formula & system & method & remark & d_min(Ag–X), X = any neighbouring atom [angstrom] \\
\hline
interstitial Ag in a-SiCN:H with 39 at.% H & charge state q = +1, lowest-energy site per supercell, averaged over supercells & r²SCAN & this method missed its lab check; the glass is a bond-switching model & 2.25 \\
added silver atom in amorphous silicon oxycarbide with 9% C and no H & charge state q = +1, lowest-energy site per supercell, averaged over supercells & r²SCAN & this method missed its lab check; the glass is a bond-switching model & 2.38 \\